An O atom (bonded to 2 In and 2 Zn; 3.43 Å from the defect) at interstitial H (charge -1; as H on metal; nearest metals Ga at 1.6 Å, Zn at 1.8 Å, Ga at 2.9 Å, In at 3.0 Å and Ga at 3.2 Å) in am-InGaZnO4 was studied in LAK on r²SCAN geometries (remark: such values missed their lab check; a learned potential made the glass; usually not the lowest form at this charge), where its C_Q (e²qQ/h) of ¹⁷O equals -3.24 MHz.